DFT results

According to DFT (PBEsol), In5GaP6 [P3m1] (-0.75% uniaxial strain along [0001]) has an average strain perpendicular to the loading direction of 0.179 %. At the r²SCAN+D3(BJ)-ATM level, ordered Si0.5Ge2.5N4 [Pm] (+1.5% uniaxial strain along [001]) shows a computed band gap of 3.0 eV. According to PET-MAD-S 1.6 (machine-learned potential), HfZr2WBr12 [R-3m] has a mean atomic volume of 36 Å^3/atom. According to HSE03, Sr2ZrTiO6 [I4/m] (-1% uniaxial strain along [001]) has a computed E_g^dir of 3.959 eV.